DFT results

Crystal & Symmetry & Theory & Result \\
\hline
monoclinic Y₂V₃O₉ & P2₁ & r²SCAN+U shifted to the HSE06 gap & theoretical absorption onset relative to the band gap 0.02 eV; direct absorption onset at α = 10 μm⁻¹ 2.39 eV; α_dir(589 nm) 0.86 per μm; ideal solar cell efficiency for a 0.5 μm thick absorber with direct absorption only 20.0 % \\
Ba3Hf2S7 & Cmmm & r²SCAN+rVV10 shifted to the HSE06 gap & theoretical absorption onset relative to the band gap 0.89 eV; direct absorption onset at α = 10 μm⁻¹ 2.62 eV; α_dir(589 nm) 0.70 per μm; ideal solar cell efficiency for a 0.5 μm thick absorber with direct absorption only 15.3 % \\
monoclinic Na₂Rh₂GeSe₆ & C2/m & r²SCAN shifted to the HSE06 gap & theoretical absorption onset relative to the band gap 0.20 eV; direct absorption onset at α = 10 μm⁻¹ 2.22 eV; α_dir(589 nm) 3.3 per μm; ideal solar cell efficiency for a 0.5 μm thick absorber with direct absorption only 19.2 % \\
LaMg3Bi3 & R-3 & r²SCAN shifted to the HSE06 gap + spin-orbit coupling & theoretical absorption onset relative to the band gap 0.36 eV; direct absorption onset at α = 10 μm⁻¹ 1.26 eV; α_dir(589 nm) 39 per μm; ideal solar cell efficiency for a 0.5 μm thick absorber with direct absorption only 13.8 % \\
orthorhombic Ba₅Al₂As₆ & Pbam & r²SCAN+rVV10 shifted to the HSE06 gap & theoretical absorption onset relative to the band gap 0.61 eV; direct absorption onset at α = 10 μm⁻¹ 1.81 eV; α_dir(589 nm) 18 per μm; ideal solar cell efficiency for a 0.5 μm thick absorber with direct absorption only 15.4 % \\
tetragonal ordered Ag₂Se₀.₅S₀.₅ & P4mm & r²SCAN shifted to the HSE06 gap & theoretical absorption onset relative to the band gap 1.22 eV; direct absorption onset at α = 10 μm⁻¹ 2.56 eV; α_dir(589 nm) 0.00 per μm; ideal solar cell efficiency for a 0.5 μm thick absorber with direct absorption only 5.6 % \\
monoclinic Rb₄Tc₆S₁₃ & C2/c & r²SCAN shifted to the HSE06 gap & theoretical absorption onset relative to the band gap 0.19 eV; direct absorption onset at α = 10 μm⁻¹ 2.05 eV; α_dir(589 nm) 12 per μm; ideal solar cell efficiency for a 0.5 μm thick absorber with direct absorption only 23.6 % \\
triclinic TlCu₂ZrCl₈ & P-1 & r²SCAN+rVV10 shifted to the HSE06 gap & theoretical absorption onset relative to the band gap 0.07 eV; direct absorption onset at α = 10 μm⁻¹ 1.06 eV; α_dir(589 nm) 1.4 per μm; ideal solar cell efficiency for a 0.5 μm thick absorber with direct absorption only 23.5 % \\
monoclinic KLi₂PaBr₈ & C2/m & r²SCAN+rVV10 shifted to the HSE06 gap & theoretical absorption onset relative to the band gap 0.33 eV; direct absorption onset at α = 10 μm⁻¹ 3.52 eV; α_dir(589 nm) 0.00 per μm; ideal solar cell efficiency for a 0.5 μm thick absorber with direct absorption only 4.5 % \\
hexagonal Ba₄SrRu₃O₁₂ & P6₃mc & r²SCAN shifted to the HSE06 gap & theoretical absorption onset relative to the band gap 0.18 eV; direct absorption onset at α = 10 μm⁻¹ 2.18 eV; α_dir(589 nm) 5.2 per μm; ideal solar cell efficiency for a 0.5 μm thick absorber with direct absorption only 20.9 % \\
monoclinic K₂MoI₂Cl₄ & C2/m & r²SCAN+U+rVV10 shifted to the HSE06 gap & theoretical absorption onset relative to the band gap 0.39 eV; direct absorption onset at α = 10 μm⁻¹ 2.93 eV; α_dir(589 nm) 0.75 per μm; ideal solar cell efficiency for a 0.5 μm thick absorber with direct absorption only 14.6 % \\
monoclinic BaMnSe₃ & C2/c & r²SCAN+rVV10 shifted to the HSE06 gap & theoretical absorption onset relative to the band gap 0.04 eV; direct absorption onset at α = 10 μm⁻¹ 0.98 eV; α_dir(589 nm) 48 per μm; ideal solar cell efficiency for a 0.5 μm thick absorber with direct absorption only 1.0 % \\
monoclinic Ba₂LaPaAs₄ & P2/m & r²SCAN shifted to the HSE06 gap + spin-orbit coupling & theoretical absorption onset relative to the band gap 0.30 eV; direct absorption onset at α = 10 μm⁻¹ 1.25 eV; α_dir(589 nm) 28 per μm; ideal solar cell efficiency for a 0.5 μm thick absorber with direct absorption only 10.1 % \\
triclinic Zr₂MoO₆ & P-1 & r²SCAN+U shifted to the HSE06 gap & theoretical absorption onset relative to the band gap 0.03 eV; direct absorption onset at α = 10 μm⁻¹ 3.52 eV; ideal solar cell efficiency for a 0.5 μm thick absorber with direct absorption only 22.4 % \\
trigonal CsMnFeCl₆ & P312 & r²SCAN+U+rVV10 shifted to the HSE06 gap & theoretical absorption onset relative to the band gap 0.01 eV; direct absorption onset at α = 10 μm⁻¹ 2.43 eV; α_dir(589 nm) 0.00 per μm; ideal solar cell efficiency for a 0.5 μm thick absorber with direct absorption only 11.3 % \\
orthorhombic BaLaON & Pca2₁ & r²SCAN shifted to the HSE06 gap & theoretical absorption onset relative to the band gap 0.65 eV; direct absorption onset at α = 10 μm⁻¹ 3.43 eV; α_dir(589 nm) 0.00 per μm; ideal solar cell efficiency for a 0.5 μm thick absorber with direct absorption only 7.0 % \\